DFT results

Rb2LiPtF5 (space group P4/mmm) / r²SCAN+rVV10 / energy of formation: -2.5 eV/atom
Pt17Ge9 (space group Cm), (001) surface / r2SCAN / surface energy: 1.2 J/m2